{"compound": "amorphous InGaZnO_x (In/Ga/Zn molar ratio 5/1/3)", "system": "In atom (neighbours O at 2.15, 2.17, 2.30, 2.32 and 2.45 Å; nearest metal Zn at 3.15 Å; 2.11 Å from the defect) with the most spin in its sphere at an O vacancy (charge +1; the missing O was bonded to 2 In, 1 Ga and 1 Zn; nearest metals In at 2.1 Å, Zn at 2.3 Å, In at 2.6 Å, In at 3.2 Å and Ga at 3.2 Å)", "method": "LAK on r2SCAN geometries", "remark": "not checked against measurements; a learned potential made the glass; it may ionize in a larger cell; the isotropic part lacks core polarization; this form is never the stable one in HSE06", "isotropic ¹¹⁵In HFCC [MHz]": 4137, "smallest-magnitude principal value of the ¹¹⁵In hyperfine tensor [MHz]": 4057, "principal value of A(¹¹⁵In) with the second-largest magnitude [MHz]": 4062, "¹¹⁵In hyperfine interaction along the principal axis of strongest coupling [MHz]": 4293}
{"compound": "binding of the C₂H₄NO₂⁻ anion to [Zn(H₂O)₆]²⁺ yielding [Zn(C₂H₄NO₂)(H₂O)₄]⁺ + 2 H₂O in water", "system": "ligand, in any protonation state: glycinate", "method": "PBE0-D3(BJ)/SMD//B3LYP-D4 with no outer waters", "remark": "the same calculation in ωB97M-V/SMD missed its lab check; the method's mean absolute error on like measurements is 8.8 log units", "log10 of the stability constant at 25 °C": 13.3}
{"compound": "single Hf atom on freestanding pristine monolayer GaSe", "method": "rev-vdW-DF2 on r2SCAN+rVV10 geometries", "remark": "the same calculation in r2SCAN+rVV10 missed its lab check; a lower state that displaces an atom of the sheet isn't counted", "E_sheet + E_free atom − E_sheet+atom at the most stable site [eV]": 3.78}
{"compound": "HfN", "space_group": "Fm3̄m", "system": "Ni diffusion via vacancies, occupying the N lattice site, associated with a missing N atom", "method": "r2SCAN", "remark": "not checked against measurements; activation energies built on it missed their lab check", "activation energy for migration in three dimensions [eV]": 3.29, "highest saddle-point energy for solute jumps, relative to the most stable solute–vacancy pair [eV]": 3.29}
{"compound": "indium zinc oxide (amorphous, 1 In per 1 Zn)", "system": "O atom (bonded to 3 In and 1 Zn at 2.01 to 2.32 Å), no defects, quench #1", "method": "LAK on r2SCAN geometries", "remark": "such values missed their lab check; a learned potential made the glass", "NQCC C_Q for ¹⁷O [MHz]": 2.60}
{"compound": "gas-phase DEA channel NI₂ + e⁻ → NI⁻ (as loosely bound fragments) + I", "method": "B2GP-PLYP-D3(BJ)//ωB97X-D3(BJ)", "remark": "not checked against measurements", "0 K thermochemical threshold energy [eV]": -0.20}
{"compound": "zinc-blende GaAs", "space_group": "F-43m", "system": "P on Ga's site, charge +1, 1 unpaired electron, no free-carrier scattering, 1e20 defects/cm³, 300 K, relaxation-time approximation", "method": "r2SCAN + T-matrix and Boltzmann transport", "remark": "this method missed its lab check on dopants that give free carriers; the defect's scattering is probably a little low; leaves out scattering by the defect's spin or reorientation", "phonon frequency at 50% cumulative lattice thermal conductivity [THz]": 2.3, "phonon MFP at 50% thermal conductivity accumulation [nm]": 59}
{"compound": "indium gallium oxide (amorphous, 1 In per 2 Ga)", "system": "In atom (neighbours O at 2.09, 2.11, 2.17 and 2.19 Å; H at 2.03 Å; nearest metal Ga at 2.90 Å; 1.8 Å from the defect) at an O vacancy holding one H (charge 0; as H on metal; the missing O was bonded to 2 In and 1 Ga; nearest metals In at 1.8 Å, Ga at 1.9 Å, In at 2.4 Å, Ga at 3.2 Å and Ga at 3.3 Å)", "method": "HSE06 on r2SCAN geometries", "remark": "a learned potential made the glass; it may ionize in a larger cell; this form is never the stable one in HSE06", "s-orbital spin population in the atom's PAW sphere [electrons]": 0.023, "n_p↑ − n_p↓ within the atomic PAW sphere [electrons]": 0.025, "on-site d spin population (PAW sphere) [electrons]": 0.014}
{"compound": "aqueous conversion of [WO(C2O4)(OH)2(H2O)] (distorted octahedral, singlet, ligand bound by 2 carboxyl O) to [WO(C2O4)(OH)2] (square pyramidal, singlet, ligand bound by 2 carboxyl O)", "system": "balanced by liquid water; ligand, in any protonation state: oxalate", "method": "r2SCAN-D4/SMD//B3LYP-D4 with no outer waters", "remark": "not checked against measurements", "Gibbs energy change under standard-state conditions at 25 °C [kJ mol⁻¹]": 24.7}
{"compound": "reaction AlCpI2* → AlI2* + (Cp)* on Al/Ir-terminated IrAl(110)", "method": "r2SCAN+rVV10//rev-vdW-DF2", "remark": "the same calculation in rev-vdW-DF2 missed its lab check; further bonds break past the saddle", "E_a from the adsorbed reactant [eV]": 0.87, "apparent activation barrier, referenced to the gas-phase reactant [eV]": -3.22}
{"compound": "substitutional Ta at a site 2.1 Å below the Cu(111) surface", "method": "r2SCAN+rVV10 on rescaled rev-vdW-DF2 geometries", "remark": "the same calculation in rev-vdW-DF2 missed its lab check on pure metals", "Ta-for-Cu substitution energy vs. solid tantalum and copper [eV]": 1.38, "segregation energy ΔE_seg referenced to a like site 4.1 Å beneath the surface (negative values favour this site) [eV]": 0.03}
{"compound": "H-covered Si(111)", "system": "reaction GaCl3(g) + H* → GaCl2* + HCl(g) (exchange with a surface group; the two bonds swap partners) at a surface Si atom, 1.15 nm² cell", "method": "r2SCAN+rVV10", "d(Ga–Si) at the TS (bond formed) [angstrom]": 2.57, "d(Cl–H) at the TS (bond formed) [angstrom]": 1.63, "transition-state interatomic distance of the Si–H bond broken in the reaction [angstrom]": 1.87, "transition-state interatomic distance of the Ga–Cl bond broken in the reaction [angstrom]": 2.39, "minimum possible magnitude of the imaginary frequency at the saddle point [cm⁻¹]": 840}